Computed values

Q: What does revTPSS give for PbGaAlSe4 in P4/nbm, #125?
A: The hole effective mass m_h* harmonically averaged over directions is 0.402 mₑ.

Q: What does MVS give for HgAlAsSe in R3m, #160?
A: The hole effective mass m_h* harmonically averaged over directions is 0.295 mₑ.

Q: What does MS1 give for AgTlSiSe4 in I-4, #82 (remark: doubtful)?
A: The hole effective mass m_h* harmonically averaged over directions is 1.092 mₑ.

Task: estimate the r2SCAN result for Rb2Na3LiH6 in C2.
Answer: hole effective mass m_h* harmonically averaged over directions 1.293 mₑ and Γ-point frequency of the computational cell's topmost phonon branch 1012 1/cm

Task: estimate the r2SCAN+D4 result for Ga2SSe2 in I41md, #109.
Answer: hole effective mass m_h* harmonically averaged over directions 0.450 mₑ

Task: estimate the vdW-DF result for Mg2Zn4Se5Te in P3m1.
Answer: hole effective mass m_h* harmonically averaged over directions 0.341 mₑ

Q: What does r2SCAN give for Ba2Ag5YSe5S in Cm, #8?
A: The hole effective mass m_h* harmonically averaged over directions is 0.606 mₑ.

Task: estimate the LDA result for NaLiCuPS4 in I-4, #82 (remark: doubtful).
Answer: hole effective mass m_h* harmonically averaged over directions 1.599 mₑ

Q: What does HISS+SOC give for ordered Al0.25Ga0.75OF in P-6m2, #187?
A: The hole effective mass m_h* harmonically averaged over directions is 2.199 mₑ.

Task: estimate the r2SCAN result for LiTlTiF6 in P312.
Answer: hole effective mass m_h* harmonically averaged over directions 1.304 mₑ

Q: What does r2SCAN+rVV10 give for BaSr2I6 in R-3m, #166?
A: The hole effective mass m_h* harmonically averaged over directions is 0.803 mₑ.

Task: estimate the r2SCAN result for Na2CdPbO4 in I-42m, #121 (remark: doubtful).
Answer: hole effective mass m_h* harmonically averaged over directions 1.126 mₑ

Task: estimate the PBEsol+U+SOC result for beta-Co2As2O7 in C2/m (remark: doubtful).
Answer: hole effective mass m_h* harmonically averaged over directions 3.022 mₑ

Task: estimate the r2SCAN result for Na2ZrF6 in P-62m, #189 (remark: doubtful).
Answer: hole effective mass m_h* harmonically averaged over directions 5.108 mₑ

Q: What does r2SCAN+rVV10 give for TiHfPtSe6 in P312, #149?
A: The hole effective mass m_h* harmonically averaged over directions is 0.345 mₑ.

Task: estimate the MS0 result for MgGeO3 in R32 (remark: doubtful).
Answer: hole effective mass m_h* harmonically averaged over directions 2.469 mₑ

Task: estimate the PBEsol result for AgInGeTeS3 in P1, #1 (remark: doubtful).
Answer: hole effective mass m_h* harmonically averaged over directions 0.966 mₑ

Q: What does GFN1-xTB (tight binding) give for Cu2ZnBr4 in I-42m, #121 (remark: doubtful)?
A: The hole effective mass m_h* harmonically averaged over directions is 3.320 mₑ.

Q: What does PBEsol give for Mg6PbO8 in Fm-3m, #225 (remark: doubtful)?
A: The hole effective mass m_h* harmonically averaged over directions is 1.456 mₑ.

Q: What does PBEsol give for K3Ta2PO9 in P-3m1 (remark: doubtful)?
A: The hole effective mass m_h* harmonically averaged over directions is 1.343 mₑ.

Q: What does WC give for MgGeAs2O8 in C2/m, #12 (remark: doubtful)?
A: The hole effective mass m_h* harmonically averaged over directions is 1.985 mₑ.

Q: What does rev-vdW-DF2+U give for YAsV2O8 in I-4m2?
A: The hole effective mass m_h* harmonically averaged over directions is 1.536 mₑ.

Task: estimate the r2SCAN result for Cd2HgBe2Se5 in R3m.
Answer: hole effective mass m_h* harmonically averaged over directions 0.361 mₑ

Task: estimate the LDA result for Mg2SiGeO6 in R3.
Answer: hole effective mass m_h* harmonically averaged over directions 2.076 mₑ, Hill shear modulus 118.5 GPa, isotropic Young's modulus in the Voigt–Reuss–Hill (VRH) scheme 297.9 GPa, Γ-point frequency of the computational cell's topmost phonon branch 751.4 1/cm, ν_H 0.257 and longitudinal acoustic velocity (polycrystalline average) 8.981 km s⁻¹

Task: estimate the r2SCAN+D3(BJ)-ATM result for Sr3Bi2Se6 in R-3m.
Answer: hole effective mass m_h* harmonically averaged over directions 0.725 mₑ

Q: What does PBEsol give for SrPbLaTaO6 in Cm (remark: doubtful)?
A: The hole effective mass m_h* harmonically averaged over directions is 2.114 mₑ.

Q: What does BLYP+U+D3(BJ) give for CuAg2C3N3Se2S in Cm, #8?
A: The hole effective mass m_h* harmonically averaged over directions is 0.604 mₑ.

Task: estimate the r2SCAN result for Cs2Na2TiTe4 in C222, #21.
Answer: hole effective mass m_h* harmonically averaged over directions 0.969 mₑ

Q: What does TASK give for YSc2InN4 in I4/mmm, #139 (remark: doubtful)?
A: The hole effective mass m_h* harmonically averaged over directions is 0.529 mₑ.

Task: estimate the PBEsol result for MgSnPAs in Cc, #9.
Answer: hole effective mass m_h* harmonically averaged over directions 0.189 mₑ, Hill shear modulus 23.55 GPa, isotropic Young's modulus in the Voigt–Reuss–Hill (VRH) scheme 61.87 GPa, Γ-point frequency of the computational cell's topmost phonon branch 348.4 1/cm, ν_H 0.314 and longitudinal acoustic velocity (polycrystalline average) 4.685 km s⁻¹

Task: estimate the GLLB-SC result for PbCdSe2 in Pmc21, #26.
Answer: hole effective mass m_h* harmonically averaged over directions 0.648 mₑ

Task: estimate the AM05 result for LiAlSiSe4 in I-4, #82 (remark: doubtful).
Answer: hole effective mass m_h* harmonically averaged over directions 0.608 mₑ